crystal  system  theory  remark  result
bare (0001) face of ruthenium  reaction Ru(C6H6)(chd) → C12H13Ru* + H* (by C-H scission; Ru(C6H6)(chd) = (benzene)(1,3-cyclohexadiene)ruthenium) at a full inhibitor layer of acetylacetone (enol) (bound by Hacac → C5H7O2* + ½ H2; 2.5 per nm²), less one molecule per cell,, surface cell area 1.57 nm², p = 10 Pa  transition-state theory on optB88-vdW//r2SCAN+rVV10  not checked against measurements; a spectator ligand has slipped on or left its metal; with estimated vibrations  Arrhenius activation energy of the reaction from the adsorbed state at 250 °C 0.76 eV; log10 of the rate constant from the adsorbed state in s⁻¹ at 250 °C 5.6; log10 of the reaction probability per surface collision at 250 °C -3.9
bare (110) face of tungsten  reaction Hf(NMe2)4 → C8H23HfN4* + H* (by C-H scission; Hf(NMe2)4 = tetrakis(dimethylamido)hafnium) at a full inhibitor layer of butyl(dimethylamino)dimethylsilane (bound by SiMe2(nBu)(NMe2) → SiC8H20N* + ½ H2; 2.0 per nm²), surface cell area 1.48 nm², p = 10 Pa  transition-state theory on rev-vdW-DF2//r2SCAN+rVV10  not checked against measurements; an unconfirmed saddle; the inhibitors move aside, over an unknown barrier; with estimated vibrations  Arrhenius activation energy of the reaction from the adsorbed state at 250 °C 1.41 eV; log10 of the rate constant from the adsorbed state in s⁻¹ at 250 °C -5.1; log10 of the back-reaction rate constant in s⁻¹ at 250 °C 7.7; log10 of the reaction probability per surface collision at 250 °C -17.4
amorphous SiO2 surface bearing 4.1 OH groups per nm²  reaction O-H* + EtI → O-C2H5* + HI (EtI = iodoethane), surface cell area 1.45 nm², p = 10 Pa  transition-state theory on rev-vdW-DF2//r2SCAN+rVV10  this method missed its lab check on sticking probabilities; one patch of a glass that a learned potential made; the slab has a lower form  Arrhenius activation energy of the reaction from the adsorbed state at 250 °C 1.90 eV; log10 of the rate constant from the adsorbed state in s⁻¹ at 250 °C -5.4; log10 of the back-reaction rate constant in s⁻¹ at 250 °C -0.7; log10 of the reaction probability per surface collision at 250 °C -15.8
bare (111) face of copper  reaction Ta(NMe2)5 → C10H29N5Ta* + H* (by C-H scission; Ta(NMe2)5 = pentakis(dimethylamido)tantalum) at a full inhibitor layer of acetic acid (bound by AcOH → C2H3O2* + ½ H2; 6.7 per nm²), surface cell area 1.48 nm², p = 10 Pa  transition-state theory on r2SCAN+rVV10  not checked against measurements; a higher saddle may lie on the way; the inhibitors move aside, over an unknown barrier; with estimated vibrations  Arrhenius activation energy of the reaction from the adsorbed state at 250 °C 2.54 eV; log10(ν / s⁻¹) of the reaction out of the adsorbed state at 250 °C 14.1; log10 of the rate constant from the adsorbed state in s⁻¹ at 250 °C -10.3; log10 of the reaction probability per surface collision at 250 °C -25.3
Si(100)-2×1:H, with a single H on every dimer atom  reaction Mo(C6H6)2 → Mo(C6H6)* + C6H6, surface cell area 1.18 nm², p = 10 Pa  transition-state theory on HSE06-D3(BJ)//r2SCAN+rVV10  r2SCAN+rVV10 missed its lab check on sticking probabilities; a lower path may exist; other bonds change too; the saddle covers only part of the step  Arrhenius activation energy of the reaction from the adsorbed state at 250 °C 1.79 eV; log10 of the rate constant from the adsorbed state in s⁻¹ at 250 °C -4.0; log10 of the back-reaction rate constant in s⁻¹ at 250 °C 0.4
amorphous Si3N4, surface groups: 4.3 NH2/nm² + 4.3 NH/nm²  reaction [C4H10O3Si]H* + MoO2Cl2 → [C4H10O3Si]MoO2Cl* + HCl at a full inhibitor layer of butyltrihydroxysilane (bound by Si(nBu)(OH)3 + NH2* → SiC4H11O3* + NH3; 3.4 per nm²), surface cell area 1.16 nm², p = 10 Pa  transition-state theory on rev-vdW-DF2//r2SCAN+rVV10  not checked against measurements; an unconfirmed saddle; its edge-sharing tetrahedra may be unusually reactive; one patch of a glass that a learned potential made; the slab has a lower form; with estimated vibrations  Arrhenius activation energy of the reaction from the adsorbed state at 400 °C 0.60 eV; log10 of the rate constant from the adsorbed state in s⁻¹ at 400 °C 8.7; log10 of the reaction probability per surface collision at 400 °C -6.9
amorphous HfO2 with 6.7 OH per nm²  reaction O-H* + Hf(MeCp)2Me2 → O-Hf(MeCp)2Me* + CH4 (Hf(MeCp)2Me2 = dimethylbis(methylcyclopentadienyl)hafnium) at a full inhibitor layer of bis(dimethylamino)dimethylsilane (bound by SiMe2(NMe2)2 + H* → SiC4H12N* + C2H7N; 1.7 per nm²), 1.19 nm² cell, gas at 10 Pa  transition-state theory on ωB97M-V//r2SCAN+rVV10  not checked against measurements; crowded by its periodic images; one patch of a glass that a learned potential made; with estimated vibrations  Arrhenius activation energy of the reaction from the adsorbed state at 250 °C 1.62 eV; log10 of the rate constant from the adsorbed state in s⁻¹ at 250 °C -4.3
amorphous Al2O3 with 7.2 OH per nm²  reaction Ru(dmbd)(CO)3 → Ru(dmbd)(CO)2* + CO (Ru(dmbd)(CO)3 = tricarbonyl(2,3-dimethylbutadiene)ruthenium), 1.11 nm² cell, gas at 10 Pa  transition-state theory on HSE06-D3(BJ)//r2SCAN+rVV10  r2SCAN+rVV10 missed its lab check on sticking probabilities; one patch of a glass that a learned potential made; the slab has a lower form  Arrhenius activation energy of the reaction from the adsorbed state at 250 °C 1.61 eV; log10 of the rate constant from the adsorbed state in s⁻¹ at 250 °C -2.8; log10 of the back-reaction rate constant in s⁻¹ at 250 °C 6.8; log10 of the reaction probability per surface collision at 250 °C -12.0
bare (110) face of molybdenum  reaction [C2H5O]* + HfCl4 → Cl* + [C2H5O]HfCl3 at a full inhibitor layer of ethanol (bound by EtOH → C2H5O* + ½ H2; 5.9 per nm²), less one molecule per cell,, surface cell area 1.54 nm², p = 10 Pa  transition-state theory on rev-vdW-DF2//r2SCAN+rVV10  not checked against measurements; from a constrained structure, not a true saddle; its electronic state is in doubt; the reference layer relaxed to a lower form; the top may be a constrained point on the way into the layer; with estimated vibrations  Arrhenius activation energy of the reaction from the adsorbed state at 250 °C 0.84 eV; log10 of the rate constant from the adsorbed state in s⁻¹ at 250 °C 4.8
bare (100) face of TiN  reaction [Cl]* + Ru(EtCp)2 → EtCp* + [Cl]Ru(EtCp) (Ru(EtCp)2 = bis(ethylcyclopentadienyl)ruthenium) at a full inhibitor layer of chlorotrimethylsilane (bound by SiMe3Cl → SiC3H9* + Cl*; 2.2 per nm²), surface cell area 1.78 nm², p = 10 Pa  transition-state theory on r2SCAN+rVV10  not checked against measurements; from a constrained structure, not a true saddle; the reference layer relaxed to a lower form; with estimated vibrations  Arrhenius activation energy of the reaction from the adsorbed state at 250 °C 3.27 eV; log10(ν / s⁻¹) of the reaction out of the adsorbed state at 250 °C 13.5; log10 of the rate constant from the adsorbed state in s⁻¹ at 250 °C -18.0; log10 of the reaction probability per surface collision at 250 °C -38.8
Cu2O(100) with 5.6 bridging OH/nm² (model of native copper oxide)  reaction O-H* + Hf(NMe2)4 → O-Hf(NMe2)3* + HNMe2 (Hf(NMe2)4 = tetrakis(dimethylamido)hafnium) at a full inhibitor layer of aniline (bound by aniline + OH* → C6H6N* + H2O; 4.2 per nm²), less one molecule per cell,, surface cell area 1.43 nm², p = 10 Pa  transition-state theory on optB88-vdW//r2SCAN+rVV10  not checked against measurements; with estimated vibrations  Arrhenius activation energy of the reaction from the adsorbed state at 250 °C 1.54 eV; log10 of the rate constant from the adsorbed state in s⁻¹ at 250 °C -6.1; log10 of the back-reaction rate constant in s⁻¹ at 250 °C 9.8; log10 of the reaction probability per surface collision at 250 °C -15.0
amorphous Ta2O5 surface bearing 4.7 OH groups per nm²  reaction O-H* + MoO2Cl2 → O-MoO2Cl* + HCl at a full inhibitor layer of butylphosphonic acid (bound by BuPO3H2 + OH* → PC4H10O3* + H2O; 4.7 per nm²), less one molecule per cell,, surface cell area 1.27 nm², p = 10 Pa  transition-state theory on HSE06-D3(BJ)//r2SCAN+rVV10  not checked against measurements; one patch of a glass that a learned potential made; the reference layer relaxed to a lower form; the slab has a lower form; with estimated vibrations  Arrhenius activation energy of the reaction from the adsorbed state at 400 °C 1.96 eV; log10 of the rate constant from the adsorbed state in s⁻¹ at 400 °C -1.4; log10 of the back-reaction rate constant in s⁻¹ at 400 °C 6.8; log10 of the reaction probability per surface collision at 400 °C -9.7